DFT results

compound	symmetry	case	functional	remark	result	observed
rutile SnO2 (110) surface	-	13.5 Å thin film	HSE06@PBE	-	theoretical electronic band gap 2.3 eV	bulk SnO2 (P42/mnm): band gap = 3.5 eV (approximate)
PdTeSe (11-20) surface	P3m1, trigonal	7.8 Å thin film	PBEsol	-	electron work function 4.8 eV	-
IrTe2 (110) surface	C2/m, monoclinic	9.3 Å thin film	PBEsol	doubtful: it includes the strain energy of another functional's geometry	surface energy σ 1.1 J/m2	-
GeBiSbTe4	C2/m, monoclinic	-	r2SCAN	-	a-axis length 26.72 Å; unit-cell parameter b 4.304 Å; c 7.526 Å; theoretical density 7.048 g/cm³; mean NN distance 2.996 Å; angle between the a and c axes of the conventional cell 95.79 °	-
Ag (0001) surface	R-3m, rhombohedral	7.3 Å thin film	EAM (force field)	-	surface energy σ 0.9 J/m2	Ag (Fm-3m): mean surface energy = 1.1 J/m² (at the melting point)
ordered Zn0.75Cd0.25Cl2	R-3m, rhombohedral	-	PET-OMat-S+D3(BJ) (machine-learned potential)	-	elastic constant C44 4.93 GPa; Hill-averaged Poisson ratio 0.302	-
TaNbC2	P-6m2	(11-20) surface, 7.6 Å film	SevenNet-0 (machine-learned potential)	-	surface energy σ 2.3 J/m2	-
FeNiB (010) surface	Ima2, orthorhombic	5.0 Å thin film	PBEsol	-	electron work function 4.1 eV	-
Ag2CO3 (001) surface	P21/m, monoclinic	14.8 Å thin film	r2SCAN+D3(BJ)	-	IP 6.5 eV	-
ordered MnSb0.25As0.75	P-6m2, hexagonal	-	PBE	doubtful: the cell and its end members may not have kept one structure	formation energy referenced to the P63/mmc phases of MnSb and MnAs 25.11 meV atom⁻¹	-
K2Au3	Immm	(100) surface, 4.8 Å film	optB86b-vdW	doubtful: it includes the strain energy of another functional's geometry	surface energy σ 0.5 J/m2	-
In3AlGa2P3As3	Cm	-	PET-OMAD-S (machine-learned potential)	-	E_f -0.3 eV atom⁻¹	-
MoSeTe	P-3m1, trigonal	isolated sheet, number of layers: 3	PET-OMat-S+D3(BJ) (machine-learned potential)	-	cleavage energy 0.6 J/m2	-
PbSnSeTe (11-20) surface	R3m, rhombohedral	4.5 Å thin film	PBEsol	-	IP 4.8 eV	-
Ga4TeSeS2	P3m1	Sn substituting for Ga (site 4 of 4), 1 in 16	PBE+D3(BJ)	doubtful	substitution energy E_sub 1.3 eV	-
TiSiCO6	P2, monoclinic	-	LAK	doubtful: it includes the strain energy of another functional's geometry	E_f -2.4 eV atom⁻¹	-
alpha′-Ag3In	Pm-3m, cubic	Cu-on-Ag substitution, on 1 of 24 sublattice sites	PET-OMat-S (machine-learned potential)	-	substitution energy E_sub 0.3 eV	-
AgF2	P21/c	-	PET-MAD-S 1.6 (machine-learned potential)	doubtful: it includes the strain energy of another functional's geometry	E_f -1.3 eV atom⁻¹	AgF2 (Pbca): formation enthalpy = -360 kJ/mol (298 K)
LuYO3	C2/m, monoclinic	-	MACE-MPA-0+D3(BJ) (machine-learned potential)	-	K0 159 GPa	-
Nb2SC	Imm2, orthorhombic	-	PBE	-	K0 223 GPa	-
MgZnTe2	P3m1	P substituting for Te (next to 3 Mg and 1 Zn), 1 in 18	PET-OMat-S (machine-learned potential)	-	substitution energy E_sub 0.9 eV	-
YRu2Si2	I4/mmm	(100) surface, 6.2 Å film	r2SCAN	-	surface energy σ 2.4 J/m2	-
Sn3SiGe4	Cm	-	PBE	-	a-axis length 15.76 Å; unit-cell parameter b 4.295 Å; c 7.431 Å	-
ordered Ge0.2Si0.8	Cm, monoclinic	Ga-on-Ge substitution (site 1 of 2), doped with 16.7% gallium	r2SCAN	-	theoretical widest DOS gap near the Fermi level EF 0.727 eV; theoretical energy gap between occupied and unoccupied states 0.000 eV	Ge0.2Si0.8 (alloy, amorphous): optical gap = 1.62 eV (film, hydrogenated (a-Si1-xGex:H), glow discharge)